Within hybrid DFT (HSE06), Al on Zr's site next to F on O's site in monoclinic ZrO2 [P21/c] (charge +1, spin 1/2, on the O site with 3 Zr at a mean 2.09 Å, about C1 symmetry, nucleus: O with 4 Zr at 2.15 to 2.32 Å, 2.55 Å from the atom with the most spin) (remark: a lower, rearranged state exists) is found to have an isotropic hyperfine interaction with the oxygen-17 nucleus of -5.50 MHz, an electron–nuclear dipolar coupling constant T for ¹⁷O (A∥ = A_iso + 2T) of -3.79 MHz, a CQ(¹⁷O) of -0.85 MHz, an EFG asymmetry parameter η of 0.66, a net spin within the atom's Voronoi cell of 0.019 electrons and a s-projected spin magnetization within the atom's PAW sphere of 0.001 electrons.

wurtzite GaN co-doped with Be (8.33% of cation sites) and Zr (8.33% of cation sites) (cell relaxed to zero stress, single Ga40Be4Zr4N48 SQS, all units switched together via the layered hexagonal phase) was studied in r2SCAN+rVV10, where its volume per cation site at the transition state equals 22.42 Å³, its c/a (TS) equals 1.444 and its calculated band gap (at the transition state) equals 1.87 eV.

Within DFT (r2SCAN), vacancy-mediated migration of manganese in Mo1 P1 [P-6m2] (P-site substitutional–vacancy pair, vacancy also on the P site) (remark: not checked against measurements; an upper bound; activation energies built on it missed their lab check) is found to have a migration barrier within the (001) plane of 1.84 eV, an upper bound on the barrier to 3D long-range migration, Em of 3.47 eV and a highest transition-state energy among the impurity hops, referenced to the ground-state impurity–vacancy complex of 0.88 eV.

Within rev-vdW-DF2, the reaction Ni(CH2CHCH2)2(g) + 3 Al(CH3)3(g) → NiAl(s) + 2 Al(CH2CHCH2)(CH3)2(g) + 5/4 C2H4(g) + 5/2 CH4(g) (remark: this method missed its lab check, putting depositions too far uphill) is found to have a ΔEel for the reaction of -2.50 eV, a Gibbs free energy of reaction at 200 °C and 1 bar partial pressure of each gas of -3.05 eV, a Gibbs free energy of reaction at 300 °C and 1 bar partial pressure of each gas of -3.18 eV and a Gibbs free energy of reaction at 400 °C and 1 bar partial pressure of each gas of -3.31 eV.

Within optB88-vdW//rev-vdW-DF2, the loss of one Cl atom from adsorbed RhCl3 to the Rh(111) surface, leaving RhCl2* and Cl*, at a hydrogen precoverage of 11.9 atoms per nm² (A = 1.01 nm²) (remark: the same calculation in rev-vdW-DF2 missed its lab check on clean surfaces' barriers; the clean surface's value is doubtful) is found to have a transition-state energy relative to that on the clean surface, both referenced to the gas phase of 1.03 eV.

Within transition-state theory on HSE06-D3(BJ)//r2SCAN+rVV10, the reaction AsH3(g) → AsH2* + H* (dissociative adsorption; AsH2 goes to the Ga rest atom and H to the Ga adatom) at an adatom and the nearest rest atom (bare Ga and bare Ga) on clean Ga-adatom GaN(0001)-(2×2) surface (surface supercell of 1.05 nm²) (remark: r2SCAN+rVV10 missed its lab check on barriers) is found to have a log10 k (s⁻¹) for barrier crossing from the adsorbed state, 700 °C of 10.2, a log10 k (s⁻¹) for barrier crossing from the adsorbed state, 900 °C of 10.7 and a log10 k (s⁻¹) for barrier crossing from the adsorbed state, 1100 °C of 11.0.

Within DFT (LDA), a monolayer of PbS isostructural with SnS (relaxed from a polar initial structure) (remark: not checked against measurements; it has no polar well) is found to have an Ev vs. top-surface vacuum level of -4.541 eV and an energy of the conduction band bottom with the top-side vacuum level set to zero of -3.068 eV.

The model's 2 Hf atoms bonded to five O in the amorphous HfO2 in a stack of HfO2/SiO2/Si(001) was studied in PBEsol on HSE06 geometries (remark: atoms' shifts narrowly missed their lab check; one small model of the interface; the frozen core made Hf's shifts 21% too large in test molecules), where its average initial-state Hf 4f core-level shift relative to the mean binding energy inside the amorphous HfO2 equals 0.10 eV, its lowest initial-state Hf 4f BE shift with respect to the average line position inside the a-HfO2 equals -0.18 eV and its highest Hf 4f core-level BE shift excluding final-state effects, referenced to the mean line inside the amorphous HfO2 equals 0.38 eV.

An In atom (neighbours O at 2.06, 2.09, 2.10, 2.12 and 2.18 Å; nearest metal In at 3.19 Å; 2.17 Å from the defect) at an O vacancy with one H 2.9 Å away (charge 0; as H on metal; the missing O was bonded to 2 In, 1 Ga and 1 Zn; the metals nearest to the vacant site are Ga at 1.6 Å, In at 2.2 Å, In at 2.3 Å, Zn at 2.4 Å and Ga at 3.2 Å) in amorphous 3:1:1 indium-gallium-zinc oxide was studied in LAK on r2SCAN geometries (remark: a learned potential made the glass; the structure isn't a minimum in HSE06; it may ionize in a larger cell; this form is never the stable one in HSE06), where its s-projected atomic spin population (PAW sphere) equals 0.001 electrons, its l = 1 projected spin population in the atom's PAW augmentation sphere equals 0.000 electrons and its d contribution to the atomic spin moment inside the PAW sphere equals 0.004 electrons.

Within HSE06 on r2SCAN geometries, an O atom (bonded to 1 In and 3 Zn; 3.51 Å from the defect) at interstitial H (charge +1; as a hydroxyl; nearest metals Zn at 2.4 Å, In at 2.5 Å, Zn at 2.5 Å, In at 2.9 Å and Zn at 3.1 Å) in amorphous InZnO_x (In/Zn = 2/1) (remark: such values missed their lab check; a learned potential made the glass; the sign means little, as η is near 1) is found to have a ¹⁷O C_Q of 1.74 MHz.

Within HSE06 (partly with r2SCAN force constants) + T-matrix, carbon-site zirconium (Zr_{C}) in beta-SiC (+2 charge state, Zr relaxes to an interstitial-like position next to the vacated site) (remark: not checked against measurements; the defect's scattering is probably a little low; a charged defect's resonance can depend on the cell's size; from a small supercell, whose images affect the defect strongly) is found to have a lowest frequency of resonant phonon scattering, identified from phase shifts, sharp or broad of 5.0 THz.

Within harmonic transition-state theory on r2SCAN+rVV10//rev-vdW-DF2, the reaction Mo((CH3)3CN)2(N(CH3)2)2* → Mo((CH3)3CN)2(N(CH3)2)* + N(CH3)2* on Mo(321) precovered with 9.0 NH per nm² (A = 1.67 nm²) (remark: the same calculation in rev-vdW-DF2 missed its lab check on clean surfaces' barriers; the layer rearranges into a higher form than its reference, and a lower one may exist; it may split as it lands; the search may have missed a lower arrangement of the layer; may be too fast, as any rise to the separated fragments isn't counted) is found to have a log10(kf/s⁻¹) at 200 °C of 9.3, a log10(kf/s⁻¹) at 300 °C of 10.0 and a log10(kf/s⁻¹) at 400 °C of 10.5.

Within optB88-vdW//rev-vdW-DF2, the reaction Ir(C2H4)2(acac)* → Ir(CH3C(O)CC(CH3)O)(C2H4)2* + H* on Ir(211) precovered with 2.2 Si per nm² (1.82 nm² cell, acac: acetylacetonate) (remark: the same calculation in rev-vdW-DF2 missed its lab check on clean surfaces' barriers; the clean surface's value is doubtful; it binds differently on the clean surface) is found to have a transition-state energy relative to that on the clean surface, both referenced to the gas phase of -0.53 eV.

Within r2SCAN+rVV10, Sb2Te3 [R-3m] (tetradymite structure, in tension along [0001], other stresses relaxed) is found to have a shortest Sb–Te bond length at peak stress among bonds present in the unstrained crystal of 3 angstrom and a longest Sb-Te distance at maximum stress among pairs that are neighbours in the undeformed lattice of 3.18 angstrom.

Within DFT (r2SCAN), the Si dangling bond backed by N_2O, with added F, in the interface region of Si2N2O on a Si(001) substrate (3.5 Å into the a-Si2N2O from interface 1) (remark: one site in one model; the site was built around H, so may be tight; a lower structure may be missing; not checked against measurements) is found to have a F binding energy, EF at the top of the Si valence band, reference interstitial F 3.3 Å into amorphous Si2N2O, positive when bound of 3.78 eV, an Eb (>0 bound) vs. interstitial F at 3.3 Å in a-Si2N2O, EF at Si mid-gap of 3.40 eV and a fluorine binding energy relative to the interstitial 3.3 Å inside amorphous Si2N2O, with the Fermi level at the silicon conduction band minimum (positive if bound) of 3.02 eV.

A Zn atom (bonded to 4 O; to 5 O without the defect; 2.71 Å from the defect) at interstitial H (charge +1; as a hydroxyl; nearest metals Ga at 2.3 Å, Zn at 2.4 Å, Ga at 2.4 Å, Ga at 2.6 Å and Zn at 2.7 Å) in amorphous Ga-Zn oxide (Ga:Zn = 1:2) was studied in LAK on r2SCAN geometries (remark: such values missed their lab check; a learned potential made the glass), where its ⁶⁷Zn quadrupolar coupling constant C_Q equals 18.7 MHz.

Within PBEsol on r2SCAN+rVV10 geometries, an MFM capacitor at 0 V (ferroelectric: Pca21 HfO2 (111), both electrodes: Ni (111)) (sharp-interface monodomain model, 6 cation planes, fcc Ni strained to the film's in-plane cell, cubic fluorite reference for P) (remark: the same calculation in r2SCAN+rVV10 missed its lab check; includes any change in the interface's bonding) is found to have an electron barrier change ΔΦn upon polarization switching (away from the electrode minus toward it) of -0.03 eV.

the gas-phase ligand exchange Cu(hfac)(cod) + BH3 → CuH(cod) + BH2OC(CF3)(CHC(CF3)(O)) (cod: 1,5-cyclooctadiene, hfac: hexafluoroacetylacetonate) was studied in r2SCAN-D4//ωB97X-D3(BJ) (remark: not checked against measurements), where its enthalpy change from reactants to products at 298 K equals 38.1 kJ/mol.

Within DFT (LDA), monoclinic (P21/c) Hf0.5Zr0.5O2 with Lu on 6.25% of the cation sites and compensating vacancies on 1.56% of the O sites (clamped to the polar phase's (001) plane at 0% biaxial strain, in its own lowest orientation, one quasi-random Hf15Zr15Lu2O63 cell) (remark: not checked against measurements) is found to have an energy referenced to the polar Pca21 film of -31.6 meV per formula unit.

An O atom (bonded to 2 In and 2 Zn; 3.04 Å from the defect) at an O vacancy with one H 2.4 Å away (charge -1; as H on metal; the missing O was bonded to 2 In and 2 Zn; the metals nearest to the vacant site are In at 1.8 Å, Zn at 2.2 Å, In at 2.4 Å, Zn at 2.4 Å and Zn at 3.5 Å) in amorphous In-Zn oxide (In:Zn = 1:2) was studied in LAK on r2SCAN geometries (remark: such values missed their lab check; a learned potential made the glass; it may ionize in a larger cell; metals trap two of the electrons, and in HSE06 such forms are almost never as stable as charge +1), where its ¹⁷O C_Q equals 1.87 MHz.

Ag solute in W [Pm-3n] was studied in RPBE on r2SCAN geometries (remark: the same calculation in r2SCAN missed its lab check on differences between solutes), where its equilibrium Ea for diffusion via vacancies, from the ground-state site equals 6.01 eV.

the cleavage of the Si–Ge bond by aqueous HF2⁻ in the SiF3-Ge(GeH3)3 cluster model of SiGe (microsolvated by 3 extra waters, 1 mol/L etchant, associative route) was studied in ωB97M-V/SMD//B3LYP-D4 (remark: this method missed its lab check; the vibrations don't confirm a saddle), where its free energy at 25 °C of the third activated complex (cleavage of the Si-Ge bond) with the separated reactants taken as zero equals -0.1 kJ/mol.

Yttrium-site calcium neighboring yttrium-site hafnium (Ca_{Y}–Hf_{Y}) in cubic Y2O3 (charge +1, spin 1/2, on the Y site with 6 O at a mean 2.28 Å and the Y site with 6 O at a mean 2.28 Å, about C1 symmetry, nucleus: Ca with 6 O at 2.34 to 2.51 Å, part of the defect, 2.51 Å from the atom with the most spin) was studied in hybrid DFT (HSE06) (remark: the isotropic part lacks core polarization), where its isotropic ⁴³Ca hyperfine coupling a equals 0.70 MHz and its anisotropic ⁴³Ca hyperfine constant b (A∥ = a + 2b) equals -0.55 MHz.

HfO2:Sc (Pca2₁, 6.25% cation-site substitution, 1.56% of O sites vacant for charge balance) (+2% biaxially strained (001) film, disorder represented by a single Hf30Sc2O63 SQS, concerted polarization flip along the tetragonal pathway) was studied in DFT (r2SCAN) (remark: not checked against measurements; the tetragonal structure is no minimum here, so the path may pass by others), where its energy of the polarization-reversed state with respect to the starting state, for a fixed dopant arrangement equals 6.4 meV per formula unit and its Ps = ΔP/2 along the c axis equals 41.1 μC/cm².